DFT results

We ran GGA-PBEsol on CaZnO2 (space group R-3m) (R3m order with 50% unlike pairs) and found that its E_rel (reference: R-3m ordering, 25% unlike pairs) is -12.09 meV/atom.